{"compound": "beta-N₄Si₃", "system": "nitrogen-on-silicon antisite defect, charge -2, spin 1/2, about C1 symmetry, nucleus: N with 1 N at 1.43 Å and 2 Si at 1.73 to 1.78 Å, 1.43 Å from the atom with the most spin", "method": "r2SCAN on HSE06 geometries", "remark": "in a test radical the isotropic part was over 25% off the all-electron value", "isotropic ¹⁴N hyperfine coupling a [MHz]": -0.22, "axial ¹⁴N hyperfine coupling b (A∥ = a + 2b) [MHz]": 3.74}